Simulation summary

We ran optB88-vdW on Mo2IrRh in P4/mmm and found that its volume is 14.9 Å³/atom.
We ran mTASK on Rb2PbZn2S4 in C2/m and found that its hole mass (harmonic mean over directions) is 1.179 m_e.